DFT results

Crystal; Space group; Functional; Result
CuGa2LaSi; Imm2; r²SCAN; "mean atoms-in-molecules (AIM) basin volume for La 21.9 Å³; mean atoms-in-molecules (AIM) basin volume for Cu 15.8 Å³; mean atoms-in-molecules (AIM) basin volume for Ga 17.7 Å³; mean atoms-in-molecules (AIM) basin volume for Si 19.6 Å³"
IrNiRh3; P-1; r²SCAN; "mean atoms-in-molecules (AIM) basin volume for Ni 10.4 Å³; mean atoms-in-molecules (AIM) basin volume for Rh 13.6 Å³; mean atoms-in-molecules (AIM) basin volume for Ir 15.2 Å³"
Cm(NO3)(OH)2; P21; r2SCAN+rVV10; "⟨V_Bader⟩(Cm) 16.5 Å³; mean atoms-in-molecules (AIM) basin volume for N 5.2 Å³; mean atoms-in-molecules (AIM) basin volume for H 2.0 Å³; mean atoms-in-molecules (AIM) basin volume for O 13.0 Å³"
Cl8N4P4; P4_2/n; r2SCAN+rVV10; "mean atoms-in-molecules (AIM) basin volume for P 4.5 Å³; mean atoms-in-molecules (AIM) basin volume for N 18.4 Å³; mean atoms-in-molecules (AIM) basin volume for Cl 30.3 Å³"
BiLuO6Ra2; Fm-3m; r²SCAN; "mean atoms-in-molecules (AIM) basin volume for Ra 25.8 Å³; mean atoms-in-molecules (AIM) basin volume for Lu 11.4 Å³; mean atoms-in-molecules (AIM) basin volume for Bi 12.2 Å³; mean atoms-in-molecules (AIM) basin volume for O 14.1 Å³"
I4KLa; P2/m; r2SCAN+rVV10; "mean atoms-in-molecules (AIM) basin volume for K 22.6 Å³; mean atoms-in-molecules (AIM) basin volume for La 23.4 Å³; mean atoms-in-molecules (AIM) basin volume for I 56.0 Å³"
AuBa2Si2; C2/m; r²SCAN; "mean atoms-in-molecules (AIM) basin volume for Ba 28.7 Å³; mean atoms-in-molecules (AIM) basin volume for Au 30.3 Å³; mean atoms-in-molecules (AIM) basin volume for Si 28.4 Å³"
PTe4Zr4; C2/m; r2SCAN+rVV10; "mean atoms-in-molecules (AIM) basin volume for Zr 15.2 Å³; mean atoms-in-molecules (AIM) basin volume for P 23.9 Å³; mean atoms-in-molecules (AIM) basin volume for Te 35.9 Å³"
C6H6BBrO2; P-1; r2SCAN+rVV10; "mean atoms-in-molecules (AIM) basin volume for C 11.4 Å³; mean atoms-in-molecules (AIM) basin volume for H 4.9 Å³; mean atoms-in-molecules (AIM) basin volume for B 2.0 Å³; mean atoms-in-molecules (AIM) basin volume for O 17.4 Å³; mean atoms-in-molecules (AIM) basin volume for Br 37.5 Å³"
Ta3SI7; P3m1; r2SCAN+rVV10; "mean atoms-in-molecules (AIM) basin volume for Ta 15.3 Å³; mean atoms-in-molecules (AIM) basin volume for S 26.1 Å³; mean atoms-in-molecules (AIM) basin volume for I 37.7 Å³"
Zr2Co3Sn; P63/mmc; r²SCAN; "mean atoms-in-molecules (AIM) basin volume for Zr 14.9 Å³; mean atoms-in-molecules (AIM) basin volume for Co 15.2 Å³; mean atoms-in-molecules (AIM) basin volume for Sn 21.0 Å³"
ZrCrCo4; F-43m; r²SCAN; "mean atoms-in-molecules (AIM) basin volume for Zr 13.2 Å³; mean atoms-in-molecules (AIM) basin volume for Cr 12.7 Å³; mean atoms-in-molecules (AIM) basin volume for Co 13.3 Å³"
Cu2Si2Tb; I4/mmm; r²SCAN; "mean atoms-in-molecules (AIM) basin volume for Tb 16.3 Å³; mean atoms-in-molecules (AIM) basin volume for Cu 13.8 Å³; mean atoms-in-molecules (AIM) basin volume for Si 17.0 Å³"
BiScTe3; R3m; r2SCAN+rVV10; "mean atoms-in-molecules (AIM) basin volume for Bi 26.9 Å³; mean atoms-in-molecules (AIM) basin volume for Sc 12.2 Å³; mean atoms-in-molecules (AIM) basin volume for Te 40.8 Å³"
MgCu4ZnGa2; P4/mmm; r²SCAN; "mean atoms-in-molecules (AIM) basin volume for Mg 5.3 Å³; mean atoms-in-molecules (AIM) basin volume for Cu 14.5 Å³; mean atoms-in-molecules (AIM) basin volume for Zn 12.0 Å³; mean atoms-in-molecules (AIM) basin volume for Ga 15.4 Å³"
ZrBi; Cmcm; r²SCAN; "mean atoms-in-molecules (AIM) basin volume for Zr 18.5 Å³; mean atoms-in-molecules (AIM) basin volume for Bi 32.3 Å³"